First-principles data

Compound  Symmetry  System  Method  Remark  Result
Rb3Cu8S6  C2/m  r2SCAN structure, axes b < c < a  r²SCAN + Boltzmann transport with a constant relaxation time  this method missed its lab check on Hall coefficients for a constant mean free path; so anisotropic that a polycrystal's value can lie far from the mean  ordinary weak-field Hall coefficient at 295 K (negative if electron-like) (averaged over directions) -6.69 ×10⁻¹⁰ m³/C
SnNi₂Hf₂  P4/mbm  after r2SCAN structural relaxation  HSE06 + Boltzmann transport with a constant mean free path  the same calculation in r2SCAN missed its lab check; so anisotropic that a polycrystal's value can lie far from the mean  ordinary weak-field Hall coefficient at 295 K (negative if electron-like) (field along a) 1.47 ×10⁻¹⁰ m³/C; ordinary weak-field Hall coefficient at 295 K (negative if electron-like) (field along c) 20.7 ×10⁻¹⁰ m³/C; ordinary weak-field Hall coefficient at 295 K (negative if electron-like) (averaged over directions) 7.87 ×10⁻¹⁰ m³/C
monoclinic HfO2  P21/c  In on Hf's site next to interstitial H, charge 0, C1 symmetry  r2SCAN  -  bond length H-O (at the defect) 0.974 Å; distance H···O (to the nearest acceptor that the defect's H faces) 1.995 Å; net spin moment 0 μB
the transition state for diffusion of O into the Al-terminated θ-CuAl2(001) surface  -  the most weakly bound atom of an adsorbed layer of 5.5 O atoms/nm² (4 per cell), with the others left on the surface, between its most stable site up to 2.15 Å deep and that 2.15 to 4.3 Å deep  rev-vdW-DF2  -  vibrational frequency of O in the fixed host (lower of two modes across the path) 267 cm⁻¹; vibrational frequency of O in the fixed host (higher of two modes across the path) 559 cm⁻¹
decomposition of surface-bound CH₂C(CH)CH₂ to surface-bound CH₂CCH₂ and CH on silicon-terminated tetragonal WSi₂(112)  -  -  harmonic transition-state theory on r²SCAN+rVV10//rev-vdW-DF2  the same calculation in rev-vdW-DF2 missed its lab check on barriers; the surface itself rearranges; the barrier may be too low, as DFT didn't follow the whole path  log10 of the backward rate constant in s⁻¹ (300 °C, per site at unit coverages) 1.0
MgO  Fm-3m  Gd on Mg's site  r²SCAN with HSE06 band edges + a polaron self-interaction correction  such peaks were too low in GaN; this method missed its lab check on levels  emission peak if radiative (hole capture at charge 0) 4.82 eV
c-elemental silicon  -  Sb-vacancy complex, net spin moment: 1 μB for charge 0, 0 μB for charge -1, metastable defect configuration for charge 0  r2SCAN  the spin is unsure; may be a broken-symmetry spin state; it has rearranged away from the named sites  mass-weighted displacement ΔQ between the charge states (0/-1) 8.39 amu^½ Å; largest displacement of an atom between the charge states (0/-1) 0.68 Å
an N dangling bond (backed by three Ga) near the interface of Si3N4 on the polar faces of GaN  -  0.8 Å into the GaN from interface 2, the N face, (000-1), of GaN against Si3N4, total charge 0, reaction: N• + H2 → N-H + H  r²SCAN+rVV10  one path at one site in one model; the released atom ends up bonded, not free; the reactants have a lower arrangement; not checked against measurements  forward barrier 0.23 eV